First-principles data

Q: What does LDA give for CsNa2ScCl6 (R3)?
A: The orientationally averaged effective hole mass (harmonic average) is 2.460 mₑ.

Task: estimate the r2SCAN result for cubic OsSrK$_2$O$_6$ (#225) (remark: doubtful).
Answer: orientationally averaged effective hole mass (harmonic average) 2.815 mₑ

Q: What does OFR2 give for tetragonal Al$_3$BN$_2$P$_2$ (#115) (remark: doubtful)?
A: The orientationally averaged effective hole mass (harmonic average) is 0.458 mₑ.

Task: estimate the MGGAC result for trigonal W$_2$NaCs$_3$O$_8$ (#164) (remark: doubtful).
Answer: orientationally averaged effective hole mass (harmonic average) 4.889 mₑ

Task: estimate the r2SCAN result for Be2PdO4 (Cmmm).
Answer: orientationally averaged effective hole mass (harmonic average) 2.002 mₑ

Q: What does PBEsol give for tetragonal OsBeSi (#107)?
A: The orientationally averaged effective hole mass (harmonic average) is 0.310 mₑ, the Voigt–Reuss–Hill shear modulus is 202.0 GPa, the isotropic Young's modulus in the Voigt–Reuss–Hill (VRH) scheme is 480.5 GPa, the second-order elastic constant C$_{11}$ is 483.4 GPa and the second-order elastic constant C$_{12}$ is 140.2 GPa.

Q: What does PBEsol give for trigonal Cd$_2$SrBaO$_2$S$_2$ (#156)?
A: The orientationally averaged effective hole mass (harmonic average) is 0.542 mₑ, the Voigt–Reuss–Hill shear modulus is 23.11 GPa, the isotropic Young's modulus in the Voigt–Reuss–Hill (VRH) scheme is 61.44 GPa, the second-order elastic constant C$_{11}$ is 98.81 GPa and the second-order elastic constant C$_{12}$ is 50.81 GPa.

Task: estimate the PBEsol result for monoclinic potassium tellurite (K$_2$TeO$_3$) (#9).
Answer: orientationally averaged effective hole mass (harmonic average) 2.932 mₑ, Voigt–Reuss–Hill shear modulus 12.76 GPa, isotropic Young's modulus in the Voigt–Reuss–Hill (VRH) scheme 32.57 GPa, polycrystalline Poisson's ratio ν (Hill average) 0.276 and longitudinal sound velocity v$_l$ (polycrystalline) 3.386 km s⁻¹

Task: estimate the PBEsol result for tetragonal CdCaK$_2$P$_2$ (#115) (remark: doubtful).
Answer: orientationally averaged effective hole mass (harmonic average) 0.889 mₑ

Task: estimate the r2SCAN+D4 result for tetragonal CdAgRbTe$_2$ (#119).
Answer: orientationally averaged effective hole mass (harmonic average) 0.946 mₑ

Task: estimate the optB88-vdW result for Li2BaCaP2 (P-3m1).
Answer: orientationally averaged effective hole mass (harmonic average) 0.230 mₑ, Voigt–Reuss–Hill shear modulus 35.80 GPa, isotropic Young's modulus in the Voigt–Reuss–Hill (VRH) scheme 85.79 GPa, second-order elastic constant C$_{11}$ 102.4 GPa and second-order elastic constant C$_{12}$ 20.63 GPa

Q: What does PBEsol give for YLuTi2N2O4 (C2)?
A: The orientationally averaged effective hole mass (harmonic average) is 0.915 mₑ and the highest Gamma-point phonon wavenumber of the calculated cell is 868.9 cm^-1.

Task: estimate the HSE06 result for Sn3Ge3S2Se2Te2 (Cm) (remark: doubtful: it relaxed to a cell whose proportions differ from the given one's by over 8%).
Answer: orientationally averaged effective hole mass (harmonic average) 0.801 mₑ and ΔH$_{mix}$ relative to Ge$_3$SSeTe (Cm) and Sn$_3$SSeTe (Cm) 8.831 meV per atom

Q: What does r2SCAN give for hexagonal ordered Na$_{0.5}$Li$_{0.5}$O (#187)?
A: The orientationally averaged effective hole mass (harmonic average) is 2.392 mₑ.

Q: What does LDA give for Ca2SnSe2S (Imm2)?
A: The orientationally averaged effective hole mass (harmonic average) is 0.264 mₑ, the Voigt–Reuss–Hill shear modulus is 34.91 GPa, the isotropic Young's modulus in the Voigt–Reuss–Hill (VRH) scheme is 87.69 GPa, the polycrystalline Poisson's ratio ν (Hill average) is 0.256 and the longitudinal sound velocity v$_l$ (polycrystalline) is 4.909 km s⁻¹.

Q: What does r2SCAN give for LuScAl2O6 (R3) (remark: doubtful)?
A: The orientationally averaged effective hole mass (harmonic average) is 1.025 mₑ.